crystal	symmetry	theory	remark	average V-site bond length (6 nearest neighbors) [Å]
divanadium pentoxide (V$_{2}$O$_{5}$)	#12	DFT-PBEsol	-	1.969
Li$_{2}$TaVO$_{6}$	#12	DFT (LDA)	-	1.882
TaVSe$_{5}$	#6	DFT-PBE	-	2.592
V2WTiO8	Pm	DFT-PBEsol	-	1.951
ScVCl$_{8}$	#3	PBE+D3(BJ)	-	2.288
VSnSe$_{4}$	#10	PBE+D3(BJ)	-	2.510
Hf2VS3Te3	Cm	rev-vdW-DF2	doubtful	2.579
TaV2N3	Cm	DFT-r2SCAN	-	2.114
CaVCl$_{5}$	#15	DFT-PBEsol	-	2.346
VTaNbO6	C2/m	DFT-PBEsol	-	2.006
TaVO$_{5}$	#10	DFT-PBEsol	-	1.902
WV$_{3}$O$_{8}$	#12	DFT-r2SCAN	-	1.971
Ta$_{3}$VN$_{4}$O$_{4}$	#8	DFT-r2SCAN	-	2.032
HfZrV$_{4}$N$_{6}$	#12	DFT-PBEsol	-	2.116